DFT results

(001)-oriented TiO₂/HfO₂ superlattice in the rutile structure, 3/3 cation-plane sequence, zero-stress Pm cell by DD-PBE0 on r²SCAN+rVV10 geometries (remark: not checked against measurements; functionals give different space groups) → calculated energy band gap 3.83 eV
unimolecular decomposition of N₂H₂ to 2 NH in the gas phase, parent molecule: diazene by PBE0-D3(BJ)//ωB97X-D3(BJ) (remark: not checked against measurements) → bond dissociation energy (BDE) at 0 K 5.07 eV